otherwise bare Y$_2$O$_3$(111) slab in the bixbyite structure carrying 0.5 adsorbed HF per nm², simulation cell with a 1.94 nm² cross-section parallel to the surface
functional: r2SCAN+rVV10
initial mean Bader charge of surface Y later bonded to 1 added F: 2.18 e
mean QTAIM (Bader) atomic charge of surface Y in the modified surface, 1 added F attached: 2.24 e
average backbond length to O before the modification for surface Y bound to 1 of the added F (intact backbonds only): 2.231 Å
avg. Y-O back bond length, modified surface, intact bonds, surface Y with 1 added F: 2.271 Å

Br-adsorbed NiAl(110) (θ = 1.1 Br/nm², initially adsorbate-free surface), simulation cell with a 0.92 nm² cross-section parallel to the surface
functional: r2SCAN+rVV10
initial mean Bader charge of surface Al later bonded to 1 added Br: 1.51 e
mean QTAIM (Bader) atomic charge of surface Al in the modified surface, 1 added Br attached: 1.75 e
average backbond length to Ni before the modification for surface Al bound to 1 of the added Br (intact backbonds only): 2.508 Å
avg. Al-Ni back bond length, modified surface, intact bonds, surface Al with 1 added Br: 2.507 Å

otherwise bare In$_2$O$_3$(111) slab in the bixbyite structure carrying 0.6 adsorbed HF per nm², simulation cell with a 1.78 nm² cross-section parallel to the surface
functional: r2SCAN+rVV10
initial mean Bader charge of surface O later bonded to 1 added H: -1.24 e
mean QTAIM (Bader) atomic charge of surface O in the modified surface, 1 added H attached: -1.25 e
average backbond length to In before the modification for surface O bound to 1 of the added H (intact backbonds only): 2.138 Å
avg. O-In back bond length, modified surface, intact bonds, surface O with 1 added H: 2.316 Å

a rearranged form of bare β-Ga2O3(010), after adsorbing 20.4 H per nm², 1.37 nm² cell
functional: r2SCAN+rVV10
remark: a rebuilt layer, which a real surface needn't reach
initial mean Bader charge of surface Ga later bonded to 1 added H: 1.94 e
mean QTAIM (Bader) atomic charge of surface Ga in the modified surface, 1 added H attached: 1.70 e
average backbond length to O before the modification for surface Ga bound to 1 of the added H (intact backbonds only): 1.960 Å
avg. Ga-O back bond length, modified surface, intact bonds, surface Ga with 1 added H: 1.913 Å

siloxane-bridged α-quartz SiO$_2$(0001) with 1.4 HF/nm² adsorbed on the bare surface, simulation cell with a 1.44 nm² cross-section parallel to the surface
functional: r2SCAN+rVV10
remark: a rebuilt layer, which a real surface needn't reach
initial mean Bader charge of surface O later bonded to 1 added H: -1.68 e
mean QTAIM (Bader) atomic charge of surface O in the modified surface, 1 added H attached: -1.49 e
average backbond length to Si before the modification for surface O bound to 1 of the added H (intact backbonds only): 1.623 Å
avg. O-Si back bond length, modified surface, intact bonds, surface O with 1 added H: 1.602 Å

rearranged form of fluorinated rutile TiO2(110), with terminal F and bridging F, after replacing 1.7 O per nm² by 2 F each, simulation cell with a 1.15 nm² cross-section parallel to the surface
functional: r2SCAN+rVV10
remark: a rebuilt layer, which a real surface needn't reach; sensitive to the slab's thickness
average Bader charge before modification on lifted surface Ti bonded to 2 added F: 2.41 e
final mean Bader charge on lifted surface Ti with 2 bonds to added F: 2.51 e
mean length of the intact back bonds to F, O before the modification (lifted surface Ti bonded to 2 F of the added atoms): 1.983 Å
mean length of the intact back bonds to F, O after the modification (lifted surface Ti bonded to 2 F of the added atoms): 1.952 Å

hydroxylated rutile SnO2(110), with 4.7 terminal OH and 4.7 bridging OH per nm², after adsorbing 3.1 HF per nm², simulation cell with a 1.29 nm² cross-section parallel to the surface
functional: r2SCAN+rVV10
remark: sensitive to the slab's thickness
initial mean Bader charge of surface Sn later bonded to 1 added F: 2.60 e
mean QTAIM (Bader) atomic charge of surface Sn in the modified surface, 1 added F attached: 2.66 e
average backbond length to O before the modification for surface Sn bound to 1 of the added F (intact backbonds only): 2.078 Å
avg. Sn-O back bond length, modified surface, intact bonds, surface Sn with 1 added F: 2.066 Å

a rearranged form of bare monoclinic HfO2(001), after adsorbing 8.5 HCl per nm², 1.05 nm² cell
functional: r2SCAN+rVV10
remark: a rebuilt layer, which a real surface needn't reach
initial mean Bader charge of surface O later bonded to 1 added H: -1.27 e
mean QTAIM (Bader) atomic charge of surface O in the modified surface, 1 added H attached: -1.30 e
average backbond length to Hf before the modification for surface O bound to 1 of the added H (intact backbonds only): 1.955 Å
avg. O-Hf back bond length, modified surface, intact bonds, surface O with 1 added H: 2.054 Å

a rearranged form of amorphous Al2O3 with F, after adsorbing 1.8 HF per nm², 1.11 nm² cell
functional: r2SCAN+rVV10
remark: a rebuilt layer, which a real surface needn't reach; one patch of a glass that a learned potential made
initial mean Bader charge of surface Al later bonded to 1 added F: 2.59 e
mean QTAIM (Bader) atomic charge of surface Al in the modified surface, 1 added F attached: 2.61 e
mean back-bond length before the modification step for surface aluminum that takes up 1 added F (only bonds to fluorine and oxygen that remain intact): 1.815 Å
mean bond length of the unbroken Al–F and Al–O backbonds after surface modification (surface Al bound to 1 of the added F atoms): 1.823 Å

clean Ir(111) surface after uptake of 1.3 H atoms/nm², simulation cell with a 0.76 nm² cross-section parallel to the surface
functional: r2SCAN+rVV10
initial mean Bader charge of surface Ir later bonded to 1 added H: -0.07 e
mean QTAIM (Bader) atomic charge of surface Ir in the modified surface, 1 added H attached: -0.01 e
average backbond length to Ir before the modification for surface Ir bound to 1 of the added H (intact backbonds only): 2.699 Å
mean bond distance from surface Ir carrying 1 added H to its back-bonded Ir neighbors, intact bonds, after modification: 2.728 Å

initially bare TiN(100) with 5.6 N per nm² removed and 3 F put in place of each, simulation cell with a 0.71 nm² cross-section parallel to the surface
functional: r2SCAN+rVV10
remark: a rebuilt layer, which a real surface needn't reach
average Bader charge before modification on lifted surface Ti bonded to 5 added F: 1.84 e
final mean Bader charge on lifted surface Ti with 5 bonds to added F: 2.10 e

a rearranged form of amorphous Si3N4 with NH2 and NH, after adsorbing 5.2 HF per nm², 1.16 nm² cell
functional: r2SCAN+rVV10
remark: a rebuilt layer, which a real surface needn't reach; one patch of a glass that a learned potential made
average Bader charge before modification on lifted surface Si bonded to 1 added F: 3.19 e
final mean Bader charge on lifted surface Si with 1 bonds to added F: 3.27 e
average length of the intact Si–N back bonds before surface modification (lifted surface Si bonded to 1 added F): 1.717 Å
mean intact Si–N back-bond length after modification for a raised surface Si atom bound to 1 added F: 1.708 Å

wurtzite ZnO(0001), hydroxylated (5.6 bridging OH nm⁻²), after HCl uptake of 7.4 nm⁻², simulation cell with a 1.08 nm² cross-section parallel to the surface
functional: r2SCAN+rVV10
remark: a rebuilt layer, which a real surface needn't reach; the polar slab has an unscreened field
initial mean Bader charge of surface Zn later bonded to 1 added Cl: 1.30 e
mean QTAIM (Bader) atomic charge of surface Zn in the modified surface, 1 added Cl attached: 1.32 e
average backbond length to O before the modification for surface Zn bound to 1 of the added Cl (intact backbonds only): 2.018 Å
avg. Zn-O back bond length, modified surface, intact bonds, surface Zn with 1 added Cl: 2.052 Å

clean Al(111) surface after uptake of 4.8 Br atoms/nm², simulation cell with a 0.83 nm² cross-section parallel to the surface
functional: r2SCAN+rVV10
remark: a rebuilt layer, which a real surface needn't reach
average Bader charge before modification on lifted surface Al bonded to 3 added Br: 0.01 e
final mean Bader charge on lifted surface Al with 3 bonds to added Br: 2.08 e
initial (pre-modification) average length of the surviving Al–Al back bonds of a lifted surface Al that gains 3 Br from the added atoms: 2.820 Å
post-modification mean bond distance of intact back bonds to Al for lifted surface Al coordinated by 3 added Br: 2.575 Å